Computed values

Q: What does ωB97M-V//r2SCAN+rVV10 give for the reaction O-H* + RuCp2 → O-Ru(C5H5)* + CpH (RuCp2 = bis(cyclopentadienyl)ruthenium) on monoclinic HfO2(-111) hydroxylated to 2.3 OH/nm² at terminal sites and 2.3 OH/nm² at bridging sites (A = 1.31 nm² per cell) (remark: not checked against measurements; the reference surface relaxed to a lower form)?
A: The reaction energy from the separated reactants to the adsorbed products is 0.81 eV, the energy of the separated products relative to the separated reactants is 2.25 eV, the annealed-surface reaction energy, separated reactants to separated products is 0.84 eV and the byproduct desorption energy, E_des is 1.45 eV.

Q: What does HSE06-D3(BJ)//r2SCAN+rVV10 give for the reaction O-H* + SiH(NMe2)3 → O-SiH(NMe2)2* + HNMe2 (SiH(NMe2)3 = tris(dimethylamino)silane) on methyl-functionalized amorphous SiO2 (model of SiOCH) with 2.8 Si-CH3/nm² and 1.4 OH/nm² (A = 1.45 nm² per cell) (remark: not checked against measurements; one patch of a glass that a learned potential made; the slab may have a lower form)?
A: The reaction energy from the separated reactants to the adsorbed products is -1.49 eV and the byproduct desorption energy, E_des is 0.37 eV.